Simulation summary

bismuth scandate (R3c) / QSGW / least direct gap by QSGW: 5.53 eV
Ba2NI (P-3m1) / QSGW / least direct gap by QSGW: 3.20 eV
Cs<sub>2</sub>AlH<sub>5</sub> (P4/mmm) / QSGW / least direct gap by QSGW: 5.84 eV